First-principles data

We ran DFT-PBEsol on VW [Fd-3m] and found that its intrinsic resistivity at 300 K is 7.5 μΩ-cm.
We ran DFT-PBEsol on TiNiSi4 [R-3m] and found that its intrinsic resistivity at 300 K is 30.7 μΩ-cm.
We ran DFT-r2SCAN on Ca3Cd2 [P-3m1] (on the lattice of Ca3Ag2) and found that its intrinsic resistivity at 300 K is 32.6 μΩ-cm.
When Y2AuPd [Fm-3m] (at the lattice parameters of Y2RhPd) is calculated with DFT-r2SCAN, the intrinsic resistivity at 300 K is 18.3 μΩ-cm.